amorphous Ga-Zn oxide (Ga:Zn = 1:5), Zn atom (neighbours O at 1.91, 1.95 and 2.02 Å; H at 1.78 Å; nearest metal Zn at 2.95 Å; 1.78 Å from the defect) at an O vacancy holding two H (charge 0; as two H on metals; the missing O was bonded to 4 Zn; nearest metals Zn at 1.6 Å, Zn at 2.1 Å, Zn at 2.1 Å, Zn at 2.7 Å and Zn at 3.5 Å) by r2SCAN ΔSCF (remark: not checked against measurements; a learned potential made the glass; includes a lasting rearrangement of the glass) → core-level Zn 2p binding-energy shift (relative to its element's mean in the defect-free film) 0.28 eV
rock-salt magnesia, Ti–N complex (Ti_Mg–N_O), charge +2, spin 1/2, about C2v symmetry, nucleus: Mg with 5 O at 2.06 to 2.10 Å and 1 N at 2.25 Å, 2.25 Å from the atom with the most spin by DD-PBE0 on HSE06 geometries (remark: the isotropic part lacks core polarization) → isotropic ²⁵Mg hyperfine coupling a 1.85 MHz, axial ²⁵Mg hyperfine coupling b (A∥ = a + 2b) -0.18 MHz
Al_Ge point defect in unsupported puckered 2D GeS by r2SCAN+rVV10 → most stable charge with Fermi level in mid gap 0.00 e
amorphous multicomponent oxide with In, Ga and Zn cations in a mole ratio of 1:2:1, Ga atom (bonded to 4 O at 1.80 to 1.92 Å), quenched structure 7, no defects by r2SCAN with semicore states (remark: such values missed their lab check; a learned potential made the glass; the sign means little, as η is near 1) → quadrupole coupling C_Q of ⁷¹Ga -19.9 MHz
w-aluminum nitride, Hf–Hf complex (Hf_Al–Hf_Al), charge 0, spin 1, about Cs symmetry, nucleus: Al with 4 N at 1.88 to 1.89 Å, 3.27 Å from the atom with the most spin, mean of 2 alike by PBEsol on HSE06 geometries (remark: the ground state is unsure) → quadrupole coupling eQVzz/h of ²⁷Al 1.62 MHz, net spin on the atom (in its Voronoi cell) 0.009 electrons
tungsten(VI) oxide (P2_1/c, no. 14), substitutional Pd impurity at the W site, μi = μi(pure element) for every species by r2SCAN with HSE06 band edges (remark: not checked against measurements) → formation energy with Fermi level in mid gap 10.45 eV, most stable charge with Fermi level in mid gap -2 e
Q³ α-cristobalite SiO2(101) surface (4.9 SiOH nm⁻²), band of the symmetric C-H stretch of CH3 bonded to C (2 modes per cell) at the reacting site after the step O-SiMe3* + AlMe2(OiPr) → O-AlMe(OiPr)* + SiMe4 (earlier: SiMe3(NMe2) binds at O-H and loses NMe2 as HNMe2), computational cell 1.6 nm² in area by rev-vdW-DF2 (remark: not checked against measurements; the product may have lower forms) → infrared intensity (per cell, field normal to the surface) 6.8 km/mol
an O vacancy in amorphous In-Ga-Zn oxide (In:Ga:Zn = 1:3:6), 31 sampled sites that can trap electrons, Fermi level at the conduction band minimum by HSE06 (relaxed in HSE06) (remark: a learned potential made the glass; not checked against measurements) → share of sites whose stable charge is 0 61 %, share of sites whose stable charge is +2 39 %
[B(C2H3O2)2(OH)(H2O)](aq), tetrahedral, singlet, ligand bound by 2 carboxyl O; ligand, in any protonation state: acetate by ωB97M-V/SMD//B3LYP-D4 with no outer waters → intrinsic atomic orbital charge on B 0.93 e, mean intrinsic atomic orbital charge per acetate ligand -0.41 e, intrinsic atomic orbital charge on the water ligand 0.27 e, intrinsic atomic orbital charge on the hydroxide ligand -0.38 e, intrinsic atomic orbital charge on the most positive H 0.455 e
amorphous In-Zn-O with In:Zn = 1:1, O atom (bonded to 2 In and 2 Zn; 3.05 Å from the defect) at an O vacancy holding one H (charge +1; as H on metal; the missing O was bonded to 1 In and 2 Zn; nearest metals Zn at 1.8 Å, In at 2.1 Å, Zn at 2.4 Å, Zn at 3.4 Å and Zn at 3.5 Å) by r2SCAN (remark: such values missed their lab check; a learned potential made the glass; the structure isn't a minimum in HSE06) → quadrupole coupling C_Q of ¹⁷O 1.56 MHz, field-gradient asymmetry η 0.51
4H-SiC (P63mc), Al on Si's site next to interstitial C, in its lowest form at each charge by HSE06 (remark: not checked against measurements) → relaxation volume (charge +1, Fermi level at the valence band top) 13.9 Å³, relaxation volume (charge +1, Fermi level at the conduction band bottom) 14.3 Å³, slope of the formation energy with tensile biaxial strain in the (001) plane (charge +1, Fermi level at the valence band top) -306 meV/%, slope of the formation energy with tensile strain under uniaxial stress along [100] (charge +1, Fermi level at the valence band top, minimum over orientations) -128 meV/%, slope of the formation energy with tensile strain under uniaxial stress along [100] (charge +1, Fermi level at the valence band top, maximum over orientations) -118 meV/%
monoclinic gallium(III) oxide, substitutional Pd impurity at the Ga site, charge 0, spin 1/2, on the Ga site with 6 O at a mean 2.00 Å, about C1 symmetry, nucleus: O with 3 Ga at 1.85 to 2.02 Å and 1 Pd at 2.23 Å, 2.23 Å from the atom with the most spin by HSE06 → isotropic ¹⁷O hyperfine coupling a -73.5 MHz, axial ¹⁷O hyperfine coupling b (A∥ = a + 2b) -20.1 MHz, quadrupole coupling eQVzz/h of ¹⁷O -2.49 MHz, field-gradient asymmetry η 0.48, net spin on the atom (in its Voronoi cell) 0.119 electrons, net s spin on the atom (in its PAW sphere) 0.009 electrons
the first transition state in the aqueous oxidation of the Al-N bond of Al(OH)2(H2O)-NH2 (a cluster model of AlN) by H2O2, 3 further explicit waters, etchant at 1 mol/L, multistep oxidation; at this point: Al-O forms and 2 H transfers by ωB97M-V/SMD//B3LYP-D4 → Al-N Wiberg bond order (bond to the leaving group) 0.37, intrinsic atomic orbital charge on the central Al 1.48 e, intrinsic atomic orbital charge on the leaving N -0.80 e, Al-O Wiberg bond order (forming bond) 0.32
amorphous multicomponent oxide with In, Ga and Zn cations in a mole ratio of 5:1:3, O atom (bonded to 1 Ga and 3 Zn; 2.02 Å from the defect) at an O vacancy (charge +2; the missing O was bonded to 2 In and 2 Zn; nearest metals Zn at 1.8 Å, Zn at 2.0 Å, In at 2.4 Å, In at 2.4 Å and Ga at 3.1 Å) by HSE06 on r2SCAN geometries (remark: such values missed their lab check; a learned potential made the glass; includes a lasting rearrangement of the glass) → quadrupole coupling C_Q of ¹⁷O -2.86 MHz
bare Ir(111), ordered monolayer of the alcohol C10H5F17O (R-OH → RO* + ½ H2, R = 1H,1H,2H,2H-perfluorodecyl) by BEEF-vdW on rev-vdW-DF2 geometries (remark: this kind of calculation missed its lab check) → packing density with the lowest energy per molecule (out of 2.24, 2.62 and 3.14) 3.14 molecules/nm²
O vacancy with added H and F near the interface of SiO2 on Si0.75Ge0.25(001) strained to Si, 0.3 angstroms inside the Si0.75Ge0.25 from interface 1 by HISS (remark: one site in one model; one charge is only metastable; the same calculation in HSE06 missed its lab check) → transition level above valence band of Si0.75Ge0.25 (+2/0) -0.56 eV, transition level above valence band of Si0.75Ge0.25 (+1/0) -1.77 eV
monoclinic zirconium dioxide, substitutional Ru impurity at the Zr site, charge +1, spin 3/2, about C1 symmetry, nucleus: Zr with 7 O at 2.05 to 2.33 Å, 3.37 Å from the atom with the most spin by HSE06 → net spin on the atom (in its Voronoi cell) 0.004 electrons, net s spin on the atom (in its PAW sphere) 0.002 electrons, net p spin on the atom (in its PAW sphere) 0.001 electrons, net d spin on the atom (in its PAW sphere) 0.002 electrons
insertion reaction AlH(CH3)2 + GeH2 → AlH(GeH2CH3)(CH3) in the gas phase by CCSD(T)//ωB97X-D3(BJ) → reaction enthalpy at 298 K -169.7 kJ/mol
GaSb (F-43m) with Si on 6.25% of the Ga sites (1.1×10²¹ cm⁻³), periodic array of neutral dopants, at the undoped r2SCAN+rVV10 lattice by r2SCAN (remark: not checked against measurements; rough, as the carriers share unlike valleys) → calculated change in the band gap from the dopants' lattice strain alone -0.042 eV
copper iodide (F-43m, no. 216), pure shear stress on the (111) plane in the [1-10] direction by r2SCAN → volume change (at 21% shear strain) -1.0 %, volume change (at 24.5% shear strain) -1.4 %, volume change (at 28% shear strain) -2.0 %, volume change (at 31.5% shear strain) -2.5 %, volume change (at 35% shear strain) -3.1 %, volume change (at 38.5% shear strain) -3.7 %
bare Ta(110), ordered monolayer of the thiol C11H24S (R-SH → RS* + ½ H2, R = undecyl) by optB88-vdW on rev-vdW-DF2 geometries (remark: this kind of calculation missed its lab check) → packing density with the lowest energy per molecule (out of 3.72, 4.35 and 5.21) 3.72 molecules/nm²
ruthenium metal (P6_3/mmc, no. 194), random distribution of Hf on the Ru sublattice, 12.0 defects per 100 lattice sites by r2SCAN on PBEsol geometries → rough share of the projected density of states at the Fermi level (on Ru) 94 %, rough share of the projected density of states at the Fermi level (on Hf) 6 %
an O dangling bond (backed by one Si) near the interface of SiO2 on Si0.5Ge0.5(001) strained to Si, 5.3 Å into the amorphous SiO2 from interface 1, total charge 0, reaction: O-H + H′2 → O-H′ + HH′ by r2SCAN+rVV10 (remark: one path at one site in one model; the reactants have a lower arrangement; the same calculation in HSE06 missed its lab check) → energy of the initial state relative to the neutral passivated site alone and H2 in the gas 0.04 eV
hydroxylated (-111) face of monoclinic-phase HfO2 bearing 2.3 terminal and 2.3 bridging OH groups per square nanometer, C atom (bonded to 3 H and C; one of 4 alike) of intact adsorbed SiH2(NEt2)2, 0.57 nm⁻² coverage by r2SCAN on r2SCAN+rVV10 geometries → Bader charge of C (ground state) 0.01 e, Bader charge of C (with the core hole, counting its charge) -1.10 e, adsorbate's gain of Bader electrons with the core hole (which overstates the charge transfer) 0.12, range of the initial-state C 1s shifts over the like atoms (highest less lowest) 0.36 eV
W substituting for Ru at the coincidence interface of RuAl(110) with Si-terminated 3C-SiC(111), one impurity atom per 1.64 nm², near-coincidence match of 13:20 surface cells, in-plane rotation 16.1°, misfit accommodated by straining SiC 0.8% and -1.3% by r2SCAN (remark: not checked against measurements; an idealized interface, with no sites tried inside the SiC; the host has moments that may be an artifact) → segregation energy from a substitutional site in bulk RuAl (negative if bound) (most stable site) -0.18 eV
amorphous InGaZnO4, reaction Zn-O + H2 → Zn-H + H-O of one molecule with one Zn-O bond, lowest found in a search over such bonds by r2SCAN on r2SCAN+rVV10 geometries (remark: the same calculation in r2SCAN+rVV10 missed its lab check on reaction energies; a learned potential made the glass; the search is unsure in glasses with a metal; reducing the cations instead may be far more favourable; includes a lasting rearrangement of the glass) → reaction energy (from the free gas and the empty glass, negative if favourable) -0.20 eV
bare Co(0001), Cl atom (in ClMoO2; bonded to Mo) of the adsorbed product of the step MoO2Cl2 → MoO2Cl* + Cl*, coverage 1.19 per nm² by PBEsol ΔSCF on r2SCAN+rVV10 geometries (remark: not checked against measurements; the product may have lower forms) → core-level Cl 2p3/2 binding-energy shift (relative to Cl bonded to Mo in gaseous MoO2Cl2, after adding the adsorbate-free surface's work function) -2.95 eV
tetragonal SrTiO3 (I4/mcm), F on O's site next to Mg on Ti's site, charge 0, spin 1/2, on the O site with 4 Sr and 2 Ti at a mean 2.49 Å, about C1 symmetry by DD-PBE0 on HSE06 geometries (remark: this charge is never the stable one; some of the distortion may be the host's own) → net spin on all the F atoms 0.00 electrons, net spin on all the Mg atoms 0.00 electrons, net spin on all the O atoms 1.07 electrons, net spin on all the Sr atoms -0.01 electrons, net spin on all the Ti atoms -0.05 electrons
Hf_Ni in NiSi(010) (Ni/Si-terminated, site depth 1.6 Å), lattice constants ordered b < a < c, hafnium displaced from the site upon relaxation by RPBE on rescaled rev-vdW-DF2 geometries (remark: the same calculation in rev-vdW-DF2 missed its lab check on pure metals; metastable, as a structure with a displaced host atom lies lower) → substitution energy (Hf taken from solid Hf, Ni returned to ferromagnetic solid Ni) 0.63 eV, segregation energy (from the like site 5.0 Å deep, negative if this site is favored) -1.45 eV
wurtzite gallium(III) nitride (P6_3mc, no. 186), Mn–Ge complex (Mn_Ga–Ge_Ga), charge +1, spin 2, about C1 symmetry, nucleus: Ga with 4 N at 1.94 to 1.95 Å, 3.16 Å from the atom with the most spin by r2SCAN on HSE06 geometries → quadrupole coupling eQVzz/h of ⁶⁹Ga 2.95 MHz, net spin on the atom (in its Voronoi cell) 0.013 electrons
threefold-coordinated Si with back bonds to one Ge, one O and one Si near the interface of HfO2/SiO2 on Si-strained Si0.5Ge0.5(001), 0.4 Å into the Si0.5Ge0.5 from interface 4, the lower (001) face of Si0.5Ge0.5 against SiO2, total charge +1, reaction: Si-H → bare Si + H in a nearby bond by HISS (remark: one path at one site in one model; the same calculation in HSE06 missed its lab check) → reverse barrier 1.02 eV
CH3CH2I* dissociation to CH2CH2I* + H* on PF3/Mo(110) with 3.6 PF3 species/nm², slab area 1.12 × 10⁻¹⁴ cm² per cell by rev-vdW-DF2 (remark: this method missed its lab check on clean surfaces' barriers; the saddle is mainly another motion than the bond's breaking; further bonds break past the saddle) → activation barrier from the adsorbed reactant 0.24 eV, reverse activation barrier from the separately adsorbed products 0.68 eV